Task: estimate the PET-OMat-S (machine-learned potential) result for As substituting for Ge in V7Ge [Pm-3] (1 in 4).
Answer: substitutional energy -0.37 eV